Simulation summary

Formula & Symmetry & Theory & Result \\
\hline
Ti3TaFe2 & No. 123 & r2SCAN & magnon bandwidth 394 meV \\
Ta6FeGa2 & P-62m & r2SCAN & magnon bandwidth 382 meV \\
RaGdAgSe3 & No. 63 & r2SCAN+rVV10 & magnon bandwidth 0.22 meV; fastest magnon speed 0.14 km/s \\
VNi6Pt & No. 187 & r2SCAN & magnon bandwidth 227 meV; spin wave stiffness 1160 meV Å²; exchange stiffness 3.3 pJ/m \\
filled skutterudite EuRu4P12 & - & r2SCAN+U & magnon bandwidth 2.4 meV \\
A-site-ordered perovskite NaCu3V4O12 & - & r2SCAN & magnon bandwidth 505 meV \\
Sc3Co2Cu & No. 123 & r2SCAN & magnon bandwidth 557 meV \\
V5Ru6Zn & No. 65 & r2SCAN & magnon bandwidth 360 meV; spin wave stiffness 833 meV Å²; exchange stiffness 4.6 pJ/m \\